First-principles data

## Fe3InGe2 in P6/mmm
r²SCAN results
surface energy for the energetically favored orientation and termination: 0.79 J/m²
work function Φ for the most stable facet and termination: 4.66 eV

## DyMg2In3 in No. 65
r²SCAN results
atomic volume: 23 Å³ per atom

## Al4SnBi2Te in I-42m
r2SCAN+rVV10 results
magnetization M: 0.0 μB/atom

## Ta4AlC3 in No. 194, He interstitial defect (He_i)
r²SCAN results
He–host binding energy for a single guest atom: -3.43 eV
ΔV on adding one He atom: 5.6 Å^3
change in total magnetic moment of the cell on adding one He atom: 0.00 μ_B